Relaxed structures from a DFT study of an extra O atom in amorphous W39Si23N38

They can include metastable forms, forms that only their symmetry keeps from distorting, and reference structures, such as a clean host or a free molecule. Many lattices were held, and may come from another functional. Learned potentials proposed many of the starting structures, and made any amorphous part.

A cell of the glass with one added O atom (43 N, 1 O, 26 Si and 43 W atoms), relaxed in r2SCAN:
113
Lattice="10.7998 -0.0253 0.0833 -0.0308 11.4899 0.3174 0.0777 0.3159 11.2006" pbc="T T T"
Si 5.188 0.06 0.221
N 6.784 0.799 0.299
W 5.597 5.407 0.624
N 9.108 11.342 0.648
N 8.258 2.762 0.687
W 0.771 3.323 0.742
Si 8.427 4.438 0.726
N 10.114 4.745 0.747
W 2.995 1.175 0.788
W 3.397 7.33 0.915
N 5.429 3.407 1.037
N 5.374 7.731 0.953
N 7.144 9.661 0.997
N 0.818 1.186 1.242
Si 6.71 2.284 1.169
W 7.317 7.52 1.22
W 1.113 8.973 1.214
W 0.802 6.102 1.351
Si 10.608 11.152 1.528
W 3.304 3.97 1.635
N 7.441 5.327 1.901
Si 9.858 7.887 1.895
N 4.24 5.744 2.157
Si 3.02 10.375 2.221
W 5.454 9.471 2.26
W 7.766 11.334 2.284
N 1.961 7.467 2.405
N 6.742 1.505 2.697
N 9.638 0.346 2.804
W 4.773 0.506 2.905
Si 0.152 1.471 2.863
N 10.714 3.144 2.873
N 8.478 7.929 2.862
W 1.177 4.334 3.43
N 4.597 8.212 3.649
N 3.109 3.515 3.707
Si 7.294 5.214 3.672
Si 4.445 6.494 3.662
Si 7.869 9.276 3.68
Si 10.301 6.193 3.762
W 1.389 8.98 3.79
Si 2.889 1.744 4.022
N 1.272 1.152 4.058
N 6.076 6.287 4.172
Si 6.911 2.024 4.31
N 8.768 5.743 4.44
N 6.744 3.709 4.451
W 3.685 9.682 4.63
N 0.042 10.11 4.604
N 0.146 7.535 4.673
N 3.227 6.099 4.823
N 5.627 1.03 4.867
W 9.053 10.942 5.008
O 8.352 1.668 5.136
W 6.348 10.525 5.11
Si 3.274 4.393 5.202
W 5.949 7.984 5.326
N 1.573 4.266 5.589
N 3.13 1.84 5.79
W 1.209 6.232 5.865
Si 10.384 8.711 5.925
Si 8.398 6.407 6.026
W 0.877 11.466 5.997
W 4.25 0.214 6.051
Si 6.205 4.037 6.088
N 4.545 4.188 6.254
N 7.128 5.378 6.648
W 3.456 7.63 6.584
N 7.754 10.904 6.562
N 0.483 1.718 6.721
Si 8.416 2.329 6.704
N 3.505 9.713 6.702
N 9.335 3.735 6.777
W 8.037 8.918 6.888
N 0.851 9.521 6.874
N 6.796 2.792 7.153
W 0.375 3.966 7.23
W 2.328 1.843 7.553
W 5.901 6.778 7.612
N 5.573 11.592 7.816
W 5.192 9.52 7.905
N 8.807 1.317 8.039
W 9.98 6.81 7.998
W 3.892 4.775 8.112
Si 1.772 6.184 8.224
W 2.226 10.31 8.188
W 8.379 4.844 8.337
W 10.236 9.732 8.353
W 10.663 0.684 8.462
N 3.761 2.778 8.562
W 7.391 11.311 8.626
N 8.783 8.272 8.756
Si 6.492 2.456 8.923
W 4.471 0.775 9.025
N 5.855 8.07 9.189
W 3.81 7.578 9.32
N 9.518 3.663 9.495
Si 5.951 5.115 9.467
Si 0.323 2.876 9.605
Si 2.022 0.73 9.801
W 7.567 7.127 9.945
W 10.789 5.374 9.999
W 8.585 1.796 10.154
Si 1.561 7.887 10.261
Si 0.656 10.324 10.281
W 4.476 3.421 10.396
N 7.606 5.224 10.495
W 2.634 5.499 10.514
W 9.874 8.229 10.632
W 5.808 9.527 10.617
W 3.231 10.204 10.849
Si 8.439 10.39 10.832
N 2.625 3.372 11.118

A cell of the glass after its guest was taken out (43 N, 26 Si and 43 W atoms), relaxed in r2SCAN:
112
Lattice="10.7998 -0.0253 0.0833 -0.0308 11.4899 0.3174 0.0777 0.3159 11.2006" pbc="T T T"
Si 5.182 0.059 0.225
N 6.776 0.806 0.293
W 5.599 5.414 0.624
N 8.246 2.766 0.698
W 0.784 3.338 0.743
Si 8.43 4.44 0.729
N 10.118 4.751 0.745
N 9.097 11.348 0.651
W 2.995 1.187 0.797
W 3.393 7.336 0.925
N 5.419 3.417 1.028
N 5.374 7.739 0.955
N 7.141 9.661 1.004
N 0.809 1.199 1.238
Si 6.693 2.291 1.173
W 7.318 7.522 1.229
W 1.111 8.986 1.216
W 0.8 6.121 1.355
Si 10.615 11.167 1.497
W 3.302 3.982 1.636
N 7.447 5.33 1.904
Si 9.854 7.902 1.899
N 4.243 5.753 2.156
Si 3.027 10.377 2.217
W 5.456 9.472 2.261
W 7.754 11.352 2.283
N 1.957 7.486 2.415
N 6.682 1.501 2.69
N 9.586 0.424 2.809
W 4.768 0.508 2.921
Si 0.138 1.491 2.855
N 10.722 3.168 2.876
N 8.484 7.967 2.879
W 1.183 4.355 3.438
N 3.107 3.518 3.706
Si 7.317 5.173 3.681
Si 4.46 6.481 3.671
N 4.621 8.199 3.653
Si 7.866 9.303 3.713
Si 10.307 6.218 3.771
W 1.358 9.018 3.788
Si 2.873 1.749 4.016
N 1.254 1.167 4.054
N 6.083 6.239 4.189
Si 7.022 1.882 4.35
N 8.777 5.754 4.44
N 6.859 3.624 4.453
W 3.682 9.664 4.634
N 0.149 7.563 4.69
N 10.786 10.143 4.688
N 3.234 6.088 4.826
N 5.579 1.053 4.874
W 8.986 11.092 5.024
W 6.342 10.564 5.124
Si 3.286 4.38 5.211
W 5.975 7.978 5.323
N 1.576 4.264 5.596
N 3.105 1.833 5.784
W 1.207 6.232 5.868
Si 10.359 8.779 5.895
W 4.216 0.2 6.039
Si 8.384 6.408 6.024
W 0.847 11.493 6.001
Si 6.249 3.968 6.063
N 4.583 4.163 6.234
Si 8.449 2.188 6.612
N 7.142 5.334 6.643
W 3.461 7.608 6.576
N 7.711 10.97 6.608
N 0.483 1.727 6.743
N 3.487 9.687 6.706
N 9.333 3.655 6.757
W 8.043 8.95 6.866
N 0.83 9.536 6.869
N 6.823 2.716 7.126
W 0.355 3.941 7.23
W 2.336 1.839 7.558
W 5.914 6.751 7.596
N 5.522 11.554 7.835
W 5.192 9.496 7.888
W 9.974 6.792 7.999
N 8.815 1.28 8.075
W 3.922 4.783 8.092
Si 1.78 6.187 8.218
W 2.208 10.317 8.183
W 8.4 4.814 8.312
W 10.223 9.733 8.357
W 10.675 0.689 8.484
N 3.765 2.784 8.554
N 8.776 8.264 8.742
W 7.349 11.337 8.66
Si 6.512 2.446 8.9
W 4.464 0.783 9.031
N 5.867 8.056 9.172
W 3.819 7.575 9.315
N 9.529 3.649 9.489
Si 5.972 5.113 9.465
Si 0.342 2.879 9.611
Si 2.031 0.731 9.811
W 10.801 5.377 9.996
W 7.571 7.127 9.951
W 8.584 1.8 10.168
Si 1.568 7.898 10.26
Si 0.661 10.325 10.28
W 4.479 3.431 10.383
N 7.618 5.221 10.488
W 2.645 5.512 10.507
W 9.873 8.231 10.631
W 5.812 9.518 10.606
W 3.236 10.199 10.842
Si 8.432 10.383 10.84
N 2.639 3.381 11.119

A cell of the glass with one added O atom (43 N, 1 O, 26 Si and 43 W atoms), relaxed in r2SCAN:
113
Lattice="10.7998 -0.0253 0.0833 -0.0308 11.4899 0.3174 0.0777 0.3159 11.2006" pbc="T T T"
Si 5.156 0.098 0.214
N 6.76 0.82 0.284
N 9.077 11.355 0.644
N 8.248 2.776 0.694
Si 8.421 4.452 0.741
W 5.584 5.42 0.656
W 2.97 1.185 0.836
W 0.758 3.353 0.767
N 10.106 4.767 0.759
W 3.384 7.349 0.952
N 5.366 7.735 0.976
N 7.118 9.674 1.014
N 5.413 3.425 1.067
N 0.772 1.221 1.242
Si 6.696 2.297 1.176
W 7.313 7.537 1.223
W 1.097 8.995 1.248
W 0.79 6.13 1.383
Si 10.573 11.175 1.543
W 3.284 3.987 1.679
N 7.432 5.34 1.912
Si 9.841 7.905 1.918
N 4.228 5.758 2.187
W 5.43 9.48 2.278
Si 3.003 10.389 2.26
W 7.729 11.338 2.288
N 1.955 7.497 2.441
N 6.695 1.495 2.691
N 9.608 0.343 2.764
Si 0.064 1.512 2.848
W 4.751 0.521 2.93
N 10.665 3.189 2.885
N 8.457 7.949 2.881
W 1.147 4.344 3.469
Si 7.293 5.206 3.683
Si 4.448 6.493 3.695
N 4.616 8.208 3.665
Si 7.861 9.299 3.705
N 3.08 3.515 3.76
Si 10.291 6.224 3.793
W 1.37 9.027 3.826
N 1.208 1.179 4.006
Si 2.829 1.75 3.997
N 6.072 6.265 4.217
Si 6.979 1.984 4.31
N 6.74 3.692 4.432
N 8.757 5.756 4.46
N 0.139 7.576 4.697
W 3.675 9.664 4.651
N 0.027 10.186 4.677
N 5.598 1.051 4.882
N 3.236 6.104 4.866
W 9.017 11.013 5.03
N 8.461 1.601 5.058
W 6.335 10.525 5.128
Si 3.254 4.404 5.245
W 5.955 7.977 5.357
N 1.545 4.276 5.632
N 2.853 1.618 5.786
W 1.181 6.245 5.894
W 4.207 0.181 6.026
Si 6.192 4.033 6.036
Si 8.37 6.403 6.05
Si 10.393 8.761 5.958
W 1.012 11.572 6.015
N 4.536 4.077 6.258
Si 8.502 2.29 6.609
W 3.454 7.609 6.597
N 7.736 10.906 6.598
N 7.113 5.334 6.687
N 3.507 9.678 6.736
N 0.387 1.755 6.776
N 9.268 3.78 6.803
W 8.035 8.925 6.907
N 0.877 9.622 6.883
O 6.812 2.761 7.042
W 0.305 4.025 7.285
W 2.216 1.871 7.645
W 5.888 6.758 7.645
N 5.527 11.569 7.805
W 5.189 9.508 7.917
N 8.759 1.353 8.042
W 9.978 6.841 8.009
W 3.898 4.763 8.127
Si 1.79 6.201 8.245
W 2.249 10.301 8.242
W 8.383 4.879 8.362
W 10.243 9.762 8.361
W 10.602 0.692 8.516
N 3.766 2.774 8.563
W 7.35 11.349 8.64
N 8.779 8.307 8.774
W 4.459 0.815 8.989
Si 6.482 2.414 9.022
N 5.852 8.071 9.209
W 3.804 7.589 9.347
N 9.6 3.685 9.446
Si 5.943 5.118 9.499
Si 0.379 2.889 9.643
Si 2.004 0.726 9.847
W 10.803 5.422 10.022
W 7.57 7.14 9.957
W 8.598 1.805 10.156
Si 1.561 7.908 10.295
Si 0.643 10.322 10.306
W 4.455 3.435 10.434
N 7.624 5.224 10.487
W 2.641 5.519 10.539
W 5.787 9.532 10.639
W 9.865 8.238 10.654
Si 8.421 10.402 10.829
W 3.238 10.224 10.904
N 2.619 3.389 11.166

A cell of the glass after its guest was taken out (43 N, 26 Si and 43 W atoms), relaxed in r2SCAN:
112
Lattice="10.7998 -0.0253 0.0833 -0.0308 11.4899 0.3174 0.0777 0.3159 11.2006" pbc="T T T"
Si 5.166 0.088 0.171
N 6.765 0.799 0.303
N 9.073 11.348 0.647
N 8.233 2.782 0.705
Si 8.417 4.458 0.748
W 5.571 5.429 0.664
W 2.965 1.168 0.776
W 0.721 3.351 0.779
N 10.099 4.776 0.753
W 3.372 7.352 0.948
N 5.363 7.727 0.972
N 7.106 9.672 1.02
N 5.391 3.443 1.128
Si 6.671 2.298 1.17
W 7.314 7.534 1.211
W 1.09 9.007 1.243
N 0.767 1.225 1.25
W 0.787 6.145 1.374
Si 10.566 11.178 1.552
W 3.247 4.014 1.712
N 7.435 5.377 1.893
Si 9.837 7.912 1.91
N 4.216 5.775 2.192
W 5.418 9.476 2.278
Si 3.004 10.398 2.264
W 7.719 11.325 2.29
N 1.949 7.505 2.435
N 6.683 1.474 2.68
N 9.606 0.336 2.764
W 4.754 0.52 2.92
Si 0.055 1.514 2.858
N 10.662 3.194 2.906
N 8.456 7.947 2.875
W 1.167 4.324 3.501
Si 7.294 5.221 3.659
Si 4.459 6.498 3.704
N 4.605 8.218 3.676
Si 7.875 9.286 3.727
N 3.102 3.502 3.786
Si 10.307 6.215 3.785
W 1.371 9.033 3.825
N 1.211 1.182 4.005
Si 2.837 1.741 3.999
N 6.095 6.305 4.193
Si 6.985 2.003 4.287
N 6.726 3.711 4.315
N 8.768 5.746 4.445
N 0.149 7.574 4.681
W 3.674 9.677 4.675
N 0.036 10.187 4.683
N 5.599 1.065 4.892
N 3.273 6.075 4.892
N 8.479 1.584 5.015
W 9.025 11.017 5.041
W 6.325 10.539 5.115
Si 3.322 4.37 5.287
W 5.962 7.975 5.361
N 1.583 4.263 5.664
N 2.846 1.607 5.785
W 1.19 6.232 5.882
Si 6.339 3.862 6.034
Si 10.415 8.737 5.969
W 1.019 11.586 6.018
W 4.215 0.19 6.052
Si 8.392 6.353 6.05
N 4.64 4.026 6.275
Si 8.317 2.368 6.546
W 3.464 7.589 6.588
N 7.718 10.916 6.585
N 7.129 5.284 6.681
N 0.401 1.767 6.787
N 9.263 3.764 6.797
N 3.508 9.674 6.759
W 8.031 8.932 6.887
N 0.872 9.643 6.889
W 0.283 4.014 7.295
W 2.224 1.883 7.648
W 5.9 6.688 7.645
N 5.523 11.516 7.847
W 5.228 9.461 7.88
N 8.666 1.417 8.021
W 9.986 6.853 7.979
W 3.956 4.793 8.107
Si 1.804 6.203 8.232
W 10.215 9.781 8.347
W 2.235 10.314 8.251
W 8.372 4.838 8.37
W 10.544 0.715 8.489
N 3.753 2.831 8.585
W 7.358 11.361 8.63
N 8.767 8.295 8.752
W 4.473 0.928 8.961
Si 6.459 2.518 9.192
N 5.858 8.038 9.191
W 3.808 7.594 9.334
N 9.641 3.676 9.432
Si 5.997 5.039 9.515
Si 0.403 2.875 9.651
Si 2.001 0.713 9.816
W 10.796 5.434 10.006
W 7.57 7.123 9.953
W 8.599 1.806 10.177
Si 1.551 7.936 10.269
Si 0.6 10.342 10.302
W 4.425 3.48 10.501
N 7.626 5.211 10.493
W 2.63 5.542 10.53
W 9.852 8.24 10.643
W 5.779 9.515 10.632
Si 8.411 10.41 10.821
W 3.228 10.216 10.92
N 2.581 3.415 11.207

A cell of the glass after its guest was taken out (43 N, 26 Si and 43 W atoms), relaxed in r2SCAN:
112
Lattice="10.7998 -0.0253 0.0833 -0.0308 11.4899 0.3174 0.0777 0.3159 11.2006" pbc="T T T"
N 6.782 0.743 0.257
N 8.188 2.784 0.594
W 5.578 5.428 0.631
Si 5.151 11.458 0.618
W 2.972 1.154 0.714
Si 8.398 4.453 0.698
N 10.092 4.713 0.749
N 9.092 11.321 0.671
W 0.726 3.301 0.758
W 3.369 7.279 0.901
N 5.378 3.404 1.013
N 5.361 7.761 0.984
N 7.121 9.629 1.026
Si 6.661 2.266 1.097
W 7.315 7.504 1.192
W 1.116 8.956 1.239
N 0.801 1.156 1.271
W 0.761 6.114 1.329
Si 10.584 11.116 1.579
W 3.215 3.996 1.712
N 7.419 5.334 1.877
Si 9.857 7.882 1.885
N 4.24 5.769 2.169
Si 3.043 10.39 2.282
W 7.726 11.289 2.284
N 1.967 7.453 2.408
W 5.519 9.477 2.376
N 6.77 1.495 2.626
N 9.643 0.257 2.82
N 8.48 7.946 2.834
W 4.771 0.514 2.888
Si 0.121 1.444 2.88
N 10.64 3.116 2.873
W 1.146 4.241 3.482
Si 7.287 5.222 3.657
Si 4.441 6.508 3.694
N 3.085 3.411 3.76
Si 10.319 6.167 3.753
N 4.565 8.26 3.771
W 1.557 8.939 3.848
Si 7.897 9.191 3.849
N 1.252 1.155 4.066
Si 2.904 1.628 4.093
Si 6.943 2.017 4.238
N 6.063 6.277 4.183
N 6.814 3.692 4.426
N 8.769 5.728 4.424
N 0.236 7.48 4.643
N 0.186 10.066 4.604
N 5.49 1.231 4.737
N 3.192 6.042 4.795
W 3.782 9.851 4.792
W 9.212 10.871 5.096
N 8.14 1.185 5.211
Si 3.241 4.353 5.202
W 6.501 10.833 5.224
W 6.006 8.087 5.273
N 1.548 4.14 5.662
N 3.013 1.411 5.866
W 1.15 6.097 5.889
Si 10.574 8.638 5.915
Si 6.168 3.943 6.049
Si 8.352 6.315 6.022
W 1.009 11.437 6.001
N 4.504 4.085 6.225
W 4.813 0.539 6.493
W 3.373 7.428 6.58
W 8.162 8.866 6.627
Si 8.226 2.063 6.732
N 7.088 5.271 6.671
N 3.611 10.417 6.704
N 0.422 1.664 6.79
N 9.141 3.509 6.834
N 1.136 9.462 6.812
N 6.553 2.552 7.065
W 0.194 3.869 7.277
W 5.861 6.751 7.548
W 5.319 9.498 7.474
W 2.275 1.814 7.611
W 3.872 4.885 8.04
W 9.879 6.844 7.965
N 8.601 1.083 8.109
Si 1.665 6.172 8.239
W 10.422 9.644 8.248
W 2.36 10.313 8.274
W 10.55 0.581 8.435
W 8.343 4.803 8.364
N 5.783 11.496 8.511
N 3.652 2.902 8.562
W 7.658 10.7 8.592
N 8.694 8.51 8.688
Si 6.503 2.705 8.893
N 5.823 8.178 9.05
W 4.367 0.971 9.208
W 3.803 7.634 9.182
N 9.591 3.615 9.41
Si 5.939 5.157 9.439
Si 0.307 2.764 9.662
Si 1.943 0.689 9.816
W 7.531 7.195 9.901
W 10.745 5.376 9.983
W 8.559 1.765 10.147
Si 1.57 8.015 10.176
Si 0.559 10.316 10.313
W 4.398 3.527 10.377
N 7.64 5.27 10.442
W 2.623 5.586 10.506
W 9.879 8.189 10.613
W 5.706 9.479 10.654
Si 8.444 10.296 10.948
W 3.161 10.19 10.953
N 2.62 3.442 11.207

A cell of the glass with one added O atom (43 N, 1 O, 26 Si and 43 W atoms), relaxed in r2SCAN:
113
Lattice="10.7998 -0.0253 0.0833 -0.0308 11.4899 0.3174 0.0777 0.3159 11.2006" pbc="T T T"
Si 5.208 0.029 0.238
N 6.794 0.816 0.323
W 5.583 5.416 0.639
N 9.087 11.368 0.553
W 2.974 1.152 0.678
W 0.72 3.314 0.739
N 8.193 2.827 0.823
Si 8.409 4.489 0.791
N 10.1 4.768 0.779
W 3.391 7.334 0.881
N 5.368 7.724 0.937
N 5.368 3.396 1.085
N 7.157 9.625 1.057
N 0.765 1.183 1.207
Si 6.657 2.279 1.25
W 1.096 8.983 1.159
W 0.8 6.113 1.333
W 7.306 7.471 1.275
Si 10.578 11.145 1.481
W 3.232 3.991 1.684
N 7.41 5.343 1.948
Si 9.864 7.89 1.894
N 4.216 5.753 2.16
Si 3.007 10.382 2.166
W 5.457 9.458 2.261
W 7.75 11.293 2.307
N 1.958 7.486 2.358
N 9.597 0.272 2.775
W 4.758 0.478 2.843
Si 0.068 1.444 2.819
N 6.76 1.446 2.751
N 10.625 3.123 2.859
N 8.494 7.926 2.872
W 1.152 4.229 3.457
N 3.103 3.42 3.744
Si 7.29 5.167 3.715
Si 4.438 6.494 3.664
N 4.566 8.223 3.659
W 1.425 9.005 3.747
Si 10.33 6.149 3.751
Si 7.885 9.18 3.848
N 1.212 1.157 3.984
Si 2.866 1.628 3.974
N 6.053 6.236 4.197
Si 6.921 1.911 4.406
N 8.79 5.687 4.443
N 6.832 3.623 4.515
N 0.242 7.499 4.598
W 3.691 9.743 4.591
N 0.076 10.09 4.629
N 5.464 1.063 4.788
N 3.224 6.09 4.814
Si 3.282 4.387 5.172
W 6.316 10.573 5.208
W 9.091 10.825 5.188
W 5.94 7.998 5.306
N 8.163 1.216 5.501
N 1.595 4.205 5.601
N 2.906 1.256 5.728
W 1.239 6.195 5.867
Si 10.541 8.579 5.939
W 0.987 11.463 5.948
Si 6.188 3.98 6.119
Si 8.432 6.284 6.054
N 4.514 4.079 6.223
W 4.574 0.268 6.356
W 3.463 7.67 6.577
N 3.561 9.851 6.649
N 0.452 1.702 6.717
N 7.135 5.302 6.693
W 8.119 8.784 6.715
N 0.954 9.535 6.843
Si 8.325 2.267 6.879
N 9.286 3.647 6.969
N 6.675 2.728 7.213
W 0.369 3.905 7.221
W 2.329 1.808 7.523
W 5.92 6.754 7.595
W 7.641 11.182 7.647
W 5.277 9.495 7.785
W 9.999 6.814 7.953
W 3.856 4.776 8.075
Si 1.748 6.158 8.233
W 10.228 9.757 8.21
W 2.285 10.306 8.182
N 8.652 1.281 8.292
N 5.731 11.558 8.271
W 10.589 0.727 8.4
N 3.75 2.823 8.543
W 8.323 4.849 8.469
N 8.81 8.288 8.691
Si 6.525 2.762 8.993
W 4.39 0.91 9.121
N 5.944 8.115 9.159
W 3.862 7.569 9.259
Si 5.873 5.165 9.475
Si 0.312 2.881 9.593
N 9.469 3.689 9.723
Si 1.928 0.744 9.762
O 7.456 10.53 9.764
W 10.764 5.356 10.007
W 7.597 7.145 9.966
Si 1.591 7.903 10.2
Si 0.611 10.295 10.183
W 8.592 2.023 10.276
W 4.433 3.449 10.435
W 2.618 5.504 10.503
N 7.587 5.264 10.562
W 9.902 8.214 10.602
W 5.759 9.502 10.671
W 3.19 10.209 10.818
Si 8.505 10.211 11.014
N 2.595 3.413 11.164

A cell of the glass after its guest was taken out (43 N, 26 Si and 43 W atoms), relaxed in r2SCAN:
112
Lattice="10.7998 -0.0253 0.0833 -0.0308 11.4899 0.3174 0.0777 0.3159 11.2006" pbc="T T T"
Si 5.212 0.019 0.24
N 6.794 0.813 0.339
N 9.033 11.35 0.548
W 2.979 1.157 0.678
W 0.715 3.319 0.74
W 5.575 5.426 0.658
N 8.192 2.82 0.8
Si 8.404 4.483 0.776
N 10.092 4.768 0.773
W 3.351 7.343 0.887
N 5.344 7.763 0.944
N 5.369 3.4 1.075
N 0.76 1.178 1.187
Si 6.655 2.284 1.247
W 1.079 8.992 1.168
N 7.134 9.618 1.173
W 0.782 6.124 1.331
W 7.279 7.448 1.302
Si 10.551 11.145 1.45
W 3.201 3.998 1.69
N 7.405 5.329 1.943
Si 9.849 7.898 1.885
N 4.202 5.769 2.154
Si 3.005 10.384 2.177
W 5.428 9.465 2.308
W 7.746 11.297 2.328
N 1.944 7.491 2.369
N 9.606 0.283 2.767
W 4.771 0.47 2.844
Si 0.092 1.439 2.81
N 6.753 1.462 2.752
N 10.629 3.115 2.859
N 8.502 7.896 2.89
W 1.153 4.22 3.466
N 3.109 3.414 3.748
Si 7.293 5.152 3.711
Si 10.334 6.151 3.749
Si 4.429 6.492 3.665
N 4.552 8.221 3.695
W 1.425 9.009 3.758
Si 7.922 9.133 3.887
N 1.231 1.156 3.986
Si 2.889 1.619 3.985
N 6.051 6.225 4.179
Si 6.925 1.92 4.407
N 8.797 5.664 4.436
N 6.811 3.629 4.509
N 0.233 7.502 4.614
N 0.073 10.1 4.631
W 3.669 9.736 4.657
N 5.484 1.041 4.8
N 3.23 6.076 4.82
W 6.329 10.557 5.148
W 9.08 10.882 5.11
Si 3.29 4.376 5.178
W 5.961 7.962 5.299
N 8.223 1.309 5.462
N 1.603 4.203 5.606
N 2.949 1.228 5.737
W 1.244 6.19 5.863
Si 10.501 8.622 5.91
Si 8.426 6.295 6.029
W 0.985 11.464 5.955
Si 6.187 3.982 6.119
N 4.517 4.062 6.231
W 4.62 0.242 6.406
W 3.462 7.613 6.586
N 0.493 1.722 6.727
N 7.142 5.305 6.681
W 8.113 8.763 6.702
N 3.573 9.848 6.693
Si 8.358 2.308 6.866
N 0.928 9.528 6.857
N 9.313 3.683 6.964
N 6.705 2.746 7.217
W 0.392 3.918 7.231
W 7.623 11.245 7.433
W 2.376 1.805 7.522
W 5.932 6.734 7.621
W 5.369 9.433 7.682
W 9.959 6.814 7.975
W 3.882 4.805 8.081
N 8.663 1.268 8.241
Si 1.734 6.168 8.223
W 10.19 9.776 8.209
W 2.27 10.312 8.194
N 5.823 11.439 8.341
W 10.605 0.736 8.393
W 8.342 4.87 8.442
N 3.768 2.845 8.546
N 8.786 8.305 8.694
Si 6.497 2.673 8.996
W 4.443 0.924 9.125
N 5.915 8.139 9.18
W 3.855 7.587 9.268
Si 5.926 5.137 9.495
Si 0.3 2.879 9.602
Si 1.969 0.732 9.749
N 9.456 3.68 9.696
W 10.766 5.361 10.008
W 7.572 7.182 9.988
Si 1.56 7.915 10.194
Si 0.584 10.319 10.195
W 8.582 1.989 10.264
W 4.421 3.479 10.437
N 7.591 5.28 10.548
W 2.625 5.524 10.488
W 9.869 8.243 10.6
W 5.8 9.509 10.713
W 3.175 10.181 10.825
Si 8.352 10.192 10.992
N 2.587 3.419 11.161

A cell of the glass with one added O atom (43 N, 1 O, 26 Si and 43 W atoms), relaxed in r2SCAN:
113
Lattice="10.7998 -0.0253 0.0833 -0.0308 11.4899 0.3174 0.0777 0.3159 11.2006" pbc="T T T"
Si 5.176 0.072 0.223
N 6.777 0.797 0.297
W 5.599 5.404 0.628
N 9.097 11.335 0.646
N 8.261 2.76 0.67
W 0.769 3.341 0.74
Si 8.429 4.437 0.718
N 10.113 4.752 0.737
W 2.994 1.179 0.812
W 3.4 7.327 0.925
N 5.431 3.406 1.04
N 5.38 7.724 0.957
N 7.141 9.659 1.001
N 0.788 1.199 1.213
Si 6.715 2.283 1.17
W 7.326 7.517 1.209
W 1.115 8.976 1.224
W 0.799 6.112 1.354
Si 10.604 11.152 1.511
W 3.289 3.97 1.65
N 7.443 5.319 1.896
Si 9.856 7.891 1.892
N 4.24 5.739 2.162
Si 3.023 10.376 2.229
W 5.45 9.471 2.258
W 7.758 11.33 2.286
N 1.969 7.476 2.414
N 6.736 1.504 2.701
N 9.618 0.347 2.792
Si 0.108 1.49 2.819
W 4.771 0.505 2.913
N 10.674 3.164 2.861
N 8.475 7.93 2.859
W 1.157 4.326 3.437
N 4.625 8.205 3.644
N 3.097 3.511 3.734
Si 7.302 5.207 3.67
Si 4.459 6.491 3.663
Si 7.894 9.279 3.693
Si 10.307 6.21 3.76
W 1.396 9.006 3.798
N 1.243 1.168 3.985
Si 2.862 1.744 3.978
N 6.086 6.281 4.172
Si 6.899 2.018 4.316
N 8.775 5.746 4.434
N 6.744 3.706 4.452
W 3.696 9.663 4.621
N 0.152 7.564 4.663
N 0.07 10.164 4.651
N 3.241 6.115 4.834
N 5.604 1.038 4.883
W 9.065 10.951 5
O 8.348 1.669 5.134
W 6.358 10.514 5.112
Si 3.256 4.418 5.208
W 5.977 7.978 5.33
N 1.554 4.273 5.595
N 2.891 1.603 5.769
W 1.191 6.242 5.871
Si 10.424 8.732 5.947
W 4.233 0.159 6.039
Si 8.403 6.404 6.021
W 1.038 11.555 5.992
Si 6.19 4.034 6.085
N 4.52 4.112 6.238
N 7.117 5.384 6.638
W 3.467 7.614 6.581
N 7.767 10.908 6.563
N 0.419 1.738 6.746
Si 8.42 2.34 6.697
N 9.315 3.762 6.748
N 3.534 9.671 6.711
W 8.052 8.927 6.894
N 0.903 9.607 6.862
N 6.8 2.803 7.159
W 0.341 3.997 7.253
W 2.245 1.862 7.621
W 5.9 6.773 7.619
N 5.565 11.596 7.81
W 5.202 9.516 7.92
N 8.804 1.326 8.035
W 9.997 6.826 7.975
W 3.886 4.731 8.106
Si 1.796 6.179 8.226
W 2.277 10.267 8.229
W 8.373 4.85 8.325
W 10.269 9.747 8.342
W 10.644 0.682 8.49
N 3.78 2.749 8.558
W 7.385 11.324 8.625
N 8.804 8.288 8.75
Si 6.492 2.455 8.923
W 4.464 0.763 9.012
N 5.868 8.066 9.199
W 3.818 7.572 9.326
N 9.573 3.667 9.432
Si 5.931 5.119 9.469
Si 0.354 2.876 9.624
Si 2.016 0.719 9.833
W 7.587 7.121 9.931
W 10.795 5.4 9.993
W 8.584 1.784 10.144
Si 1.575 7.895 10.269
Si 0.662 10.309 10.287
W 4.48 3.409 10.412
N 7.621 5.217 10.476
W 2.651 5.496 10.513
W 9.881 8.224 10.633
W 5.81 9.52 10.628
Si 8.438 10.383 10.825
W 3.244 10.205 10.873
N 2.627 3.372 11.128
